DFT results

| Formula | Symmetry | Method | Mean on site force constant (Ba) [N/m] | Mean on site force constant (Fe) [N/m] | Mean on site force constant (Te) [N/m] | Mean on site force constant (O) [N/m] |
|---|---|---|---|---|---|---|
| Ba3Fe2TeO9 | P63mc, hexagonal | r²SCAN+U | 103 | 246 | 731 | 175 |